RPBE predicts that a single Zn adatom on bare TaC(100) (remark: the same calculation in r2SCAN+rVV10 missed its lab check on barriers) has an adatom migration barrier for hopping in the most favorable direction of 0.075 eV.
r2SCAN+rVV10 gives a single F adatom on a bare wurtzite ZnO (101̄0) slab (remark: this method missed its lab check on barriers; may depend on the cell and k-mesh) an adatom migration barrier for hopping in the most favorable direction of 0.398 eV and a hopping diffusion barrier along the second easiest direction of 1.733 eV.
rev-vdW-DF2 predicts that a single Ge adatom on bare α-Al2O3(0001) (remark: the same calculation in r2SCAN+rVV10 missed its lab check on barriers) has an adatom migration barrier for hopping in the most favorable direction of 0.361 eV.
r2SCAN+rVV10 gives an isolated titanium adatom on the (111) surface of gold subjected to 1.5% tensile biaxial strain (remark: not checked against measurements) an adatom migration barrier for hopping in the most favorable direction of 0.050 eV and an exchange diffusion barrier with a surface atom of 0.257 eV.
rev-vdW-DF2 gives a single Ir adatom on monolayer h-BN under 1.5% of biaxial tension (remark: the same calculation in r2SCAN+rVV10 missed its lab check on barriers; functionals disagree on its spin) an adatom migration barrier for hopping in the most favorable direction of 0.415 eV.
r2SCAN+rVV10 predicts that a lone Cl ad-atom on Re(0001) (remark: this method missed its lab check on barriers) has an adatom migration barrier for hopping in the most favorable direction of 0.283 eV.
PBEsol predicts that a single Sn adatom on bare β-Si3N4(0001) (remark: the same calculation in r2SCAN+rVV10 missed its lab check on barriers; the surface is metastable, as it has a lower form) has an adatom migration barrier for hopping in the most favorable direction of 0.853 eV.
RPBE gives an isolated Pt adatom on the bare RuO₂(110) surface (remark: the same calculation in r2SCAN+rVV10 missed its lab check on barriers; the slab's magnetism may be an artefact) an adatom migration barrier for hopping in the most favorable direction of 0.733 eV and a hopping diffusion barrier along the second easiest direction of 0.972 eV.